Calculated properties

compound; symmetry; system; observed; functional; remark; result
Bi3InTe6; Cm; Ge substituting for Bi (site 3 of 3), 1 in 9; -; r²SCAN+D3(BJ); doubtful: it includes the strain energy of another functional's geometry; ΔE_sub 0.97 eV
diamond cubic Si; Fd-3m; substitutional Nb atom, 1 in 32; -; r²SCAN; -; "net spin magnetic moment per cell 1 μB; maximum site-projected spin moment 0.626 μB"
Y6As4PBi; C2/m; -; -; r²SCAN; -; "average distance from As to its 6 nearest neighbors 2.930 angstrom; average distance from P to its 6 nearest neighbors 2.888 angstrom"
La3PtCu; C2/m; (010) facet, 8.1 Å film; -; r²SCAN; -; density of states N(E) averaged over approximately EF ± 0.2 eV 0.946 states/eV per atom
Rb9BaCu2Sb4; P1; middle pair; -; LDA; -; maximum site-projected spin moment 0.000 μB
Ti2Ni; Fd-3m; substitutional In on the Ti site (6-fold site), 1 in 16; -; HSE06; -; density of states N(E) averaged over approximately EF ± 0.4 eV 0.551 states/eV per atom
Mg2VI6; C2/m; freestanding sheet, 1 layer; -; LDA; doubtful; reciprocal of the direction-averaged inverse hole effective mass 5.775 mₑ
MnFeAs; F-43m; -; MnFeAs (Cu2Sb type, P4/nmm): ordered moment = 3.6 μB (for Mn, M(II) site, mainly Mn); optB86b-vdW; doubtful; "density of states N(E) averaged over approximately EF ± 0.4 eV 0.771 states/eV per atom; electron spin polarization in an energy window around EF 91.21 %; maximum site-projected spin moment 2.715 μB"
Na3H2I; -; film with its surfaces parallel to the (100) planes, about 9 Å thick (on the ordered crystal's own axes), with K for the outermost Na; -; PBEsol; -; "thickness between the outermost atoms 7.421 angstrom; distance from a substituted site to the nearest host atom in the film 2.643 angstrom"
V5O12; P1; -; -; SCAN+rVV10; doubtful; calculated largest gap near EF 1.398 eV
ScTaCo2Bi2; Pmn21; (100) surface, 4.3 Å film; -; LDA; doubtful: it includes the strain energy of another functional's geometry; surface formation energy 1.61 J/m2
CoGa4Al; I4/mcm; Zn substituting for Al, 1 in 4; -; HISS; -; density of states N(E) averaged over approximately EF ± 0.4 eV 0.310 states/eV per atom